## RuIr (P-6m2, no. 187)
DFT-r2SCAN results
volume: 13.8 Å³/atom

## ordered Hf0.5Ti0.5N (R-3m, no. 166)
r2SCAN+rVV10 results
volume: 10.5 Å³/atom

## Ca2NiTeO6 (P21/c, no. 14)
DFT-r2SCAN results
volume: 11.6 Å³/atom

## Rh6CdSi3As (P-6m2, no. 187)
DFT-r2SCAN results
volume: 14.4 Å³/atom